1. WSi$_{2}$ thermal ALD with alternating WOF$_{4}$ and SiH$_{4}$ pulses, WOF$_{4}$ first, on Si-terminated tetragonal WSi$_{2}$(112), doses: 10 Pa for 2 s then 100 Pa for 10 s, with 5 s purges: a mean-field microkinetic model on rev-vdW-DF2 (worse than guessing on published processes) (remark: this model missed its lab check; some by-products' volatility is assumed; saturation is unsure, as dense layers rebuild the surface; no growth of WSi2, with solid SiO2 favoured; that may be false, as this functional puts deposition too far uphill) net Si atom uptake per ALD cycle at 100 °C 0.00 atoms/nm², net W atom uptake per ALD cycle at 100 °C 0.00 atoms/nm², net Si atom uptake per ALD cycle at 300 °C 0.00 atoms/nm², net W atom uptake per ALD cycle at 300 °C 0.00 atoms/nm², net Si atom uptake per ALD cycle at 400 °C 0.00 atoms/nm², net W atom uptake per ALD cycle at 400 °C 0.00 atoms/nm²
2. thermal TiSi2 ALD (first pulse: TiI4, second pulse: SiH3CH3, substrate: Si-terminated TiSi2(111), Strukturbericht C54), doses: 10 Pa for 2 s then 100 Pa for 10 s, with 5 s purges: a mean-field microkinetic model on r2SCAN+rVV10//rev-vdW-DF2 (worse than guessing on published processes) (remark: this model missed its lab check; saturation is unsure, as dense layers rebuild the surface; no growth of TiSi2, with solid C favoured; that may be false, as this functional puts deposition too far uphill) net Si atom uptake per ALD cycle at 300 °C 0.00 atoms/nm², net Ti atom uptake per ALD cycle at 300 °C 0.00 atoms/nm², net Si atom uptake per ALD cycle at 400 °C 0.00 atoms/nm², net Ti atom uptake per ALD cycle at 400 °C 0.00 atoms/nm²
3. thermal ALD of TaSi2 on Si-terminated TaSi2(10-12) from TaCp(CO)4, then SiH4, then H2, doses: 10 Pa for 2 s then 100 Pa for 10 s then 100 Pa for 10 s, with 5 s purges: a mean-field microkinetic model on rev-vdW-DF2 (worse than guessing on published processes) (remark: this model missed its lab check; the model has no sink for the precursor's carbon, so any that stays limits growth; saturation is unsure, as dense layers rebuild the surface; no growth of TaSi2, with solid SiC favoured; that may be false, as this functional puts deposition too far uphill) net Si atom uptake per ALD cycle at 400 °C 0.00 atoms/nm², net Ta atom uptake per ALD cycle at 400 °C 0.00 atoms/nm²